Crystal & Symmetry & Method & Result \\
\hline
triclinic thallium iron plutonium oxide (Tl$_{2}$FePuO$_{8}$) & P-1 & r2SCAN & magnetisation 0.43 T \\
orthorhombic ZrNiRhAu intermetallic & Pmmm & r2SCAN & elastic constant (C44) 104 GPa; elastic constant (C55) 115 GPa; elastic constant (C66) 103 GPa \\
tetragonal MgCrAu$_{6}$ intermetallic & P4/mmm & r2SCAN & shear modulus 26.4 GPa; Young's modulus 74.3 GPa; Poisson ratio 0.41; density 15.2 g/cm³; hydrostatic bulk modulus 132 GPa; universal anisotropy index 0.49 \\
BaPt4Zn9 & I4/mcm & r2SCAN & field gradient Vzz (Ba) 4.95 ×10²¹ V/m²; field gradient's asymmetry (Ba) 0.00; quadrupole coupling size (Ba) 28.2 MHz; highest NQR line (Ba) 14.1 MHz \\
USbSe4 & C2/m & HSE06 & theoretical least direct gap 1.23 eV \\
monoclinic C$_{6}$H$_{20}$N$_{2}$O$_{8}$P$_{2}$ & P2$_{1}$/c & r2SCAN+rVV10 shifted to the HSE06 gap & refractive index at long wavelengths 1.57; electronic permittivity 2.45; refractive index at 589 nm 1.58; birefringence at long wavelengths 0.009; birefringence at 589 nm 0.010; Abbe number 83 \\
orthorhombic CoC$_{4}$N$_{2}$H$_{4}$Cl$_{2}$ & Cmmm & r2SCAN+rVV10 & theoretical band gap 1.53 eV \\
LaAl3 & P63/mmc & r2SCAN & mean Bader basin volume (La) 23.7 Å³; mean Bader basin volume (Al) 20.2 Å³ \\
tetragonal titanium rhodium phosphide (TiRh$_{5}$P) & P4/mmm & r2SCAN & states at the Fermi level per eV per atom of its element (Ti 3d) 0.29; states at the Fermi level per eV per atom of its element (Rh 4d) 0.54; states at the Fermi level per eV per atom of its element (P 3p) 0.13 \\
NaNpO3 & Cc & r2SCAN+U & field gradient Vzz (Na) 1.18 ×10²¹ V/m²; field gradient's asymmetry (Na) 0.18; quadrupole coupling size (Na) 2.97 MHz; highest NQR line (Na) 1.49 MHz \\
orthorhombic manganese platinum oxide (MnPt$_{3}$O$_{6}$) & Cmmm & r2SCAN+U & Neel temperature 26 K; mean field temperature 47 K; Curie Weiss temperature -55 K; magnon bandwidth 4.9 meV; fastest magnon speed 2.0 km/s; slowest magnon speed 1.3 km/s \\
orthorhombic Ba$_{3}$Y$_{2}$H$_{2}$O$_{5}$ & Imm2 & r2SCAN & gap slope with pressure 5.0 meV/GPa; theoretical gap slope with log volume -0.33 eV; theoretical least direct gap slope with log volume 0.04 eV; hydrostatic bulk modulus 65.2 GPa \\
triclinic Pr$_{2}$Mn$_{3}$Sb$_{4}$S$_{12}$ & P-1 & r2SCAN & net moment without 4f moments 0.00 μB per formula unit \\
tetragonal strontium zinc indium germanide (Sr$_{2}$Zn$_{3}$InGe$_{4}$) & P-4m2 & r2SCAN & unscreened plasma energy of free electrons 4.93 eV; least unscreened plasma energy over polarisations 0.92 eV; lowest plasmon 13.03 eV; sunlight absorbed by an opaque piece 43 %; daylight through a 10 nm film 18 %; width of hyperbolic range 0.77 eV \\
triclinic C$_{20}$H$_{16}$N$_{4}$O$_{16}$Pr$_{2}$ & P-1 & r2SCAN+rVV10 & hole mass (at 13° from b) 26 m_e; hole mass (at 4° from a) 50 m_e \\
RbK2OBr & P4/mmm & r2SCAN+rVV10 & field gradient Vzz (Br) 1.94 ×10²¹ V/m²; field gradient's asymmetry (Br) 0.00; quadrupole coupling size (Br) 14.5 MHz; highest NQR line (Br) 7.25 MHz \\
La2PdPt3Zn4 & P-4m2 & r2SCAN & resistivity times mean free path along worst axis 23.6 ×10⁻¹⁶ Ω m² \\
K2NaAlP2 & Ibam & r2SCAN+rVV10 & mean Bader charge (K) 0.75 e; mean Bader charge (Na) 0.79 e; mean Bader charge (Al) 2.09 e; mean Bader charge (P) -2.19 e \\
monoclinic tantalum nickel sulfide (TaNiS$_{3}$) & P2$_{1}$/m & r2SCAN+rVV10 & plasma frequency 2.27 eV; rms Fermi velocity 2.93 ×10⁵ m/s; resistivity times mean free path 29.2 ×10⁻¹⁶ Ω m²; lowest plasma frequency 1.47 eV; highest plasma frequency 3.08 eV; resistivity times mean free path along best axis 16.6 ×10⁻¹⁶ Ω m² \\
tetragonal europium copper phosphide (EuCu$_{4}$P$_{3}$) & P4/mmm & r2SCAN & colour CIELAB (L*) 66; colour CIELAB (a*) 2; colour CIELAB (b*) -9; colour CIELAB (C*) 9 \\
orthorhombic strontium indium neptunium fluoride (SrIn$_{2}$NpF$_{8}$) & Pmmm & r2SCAN+U & volume 17.7 Å³ per atom \\
CaYPt10 & Pmmm & r2SCAN & states at the Fermi level per eV per atom of its element (Ca 3d) 0.10; states at the Fermi level per eV per atom of its element (Y 4d) 0.20; states at the Fermi level per eV per atom of its element (Pt 5d) 0.65 \\
monoclinic La$_{2}$Ru$_{2}$Sn intermetallic & C2/c & r2SCAN & elastic constant (C44) 26.0 GPa; elastic constant (C55) 25.3 GPa; elastic constant (C66) 40.8 GPa; elastic constant (C15) -9.4 GPa; elastic constant (C25) 1.7 GPa; elastic constant (C35) -10.0 GPa \\
hexagonal Y$_{3}$Mg$_{3}$Ag$_{2}$Au intermetallic & P-62m & r2SCAN & electrons per atom (filled shells, Y 4d) 2.3; band centre from the Fermi level (filled shells, Y 4d) -1.65 eV; electrons per atom (filled shells, Ag 4d) 9.7; band centre from the Fermi level (filled shells, Ag 4d) -5.31 eV; electrons per atom (filled shells, Au 5d) 9.7; band centre from the Fermi level (filled shells, Au 5d) -5.18 eV \\